Simulation summary

r2SCAN meta-GGA run on Mo in Im-3m, #229, freestanding [110]-oriented nanowire, 1.71 nm in diameter,, 65 atoms per repeat (remark: this method missed its lab check on elements' work functions) finished: work function = 4.07 eV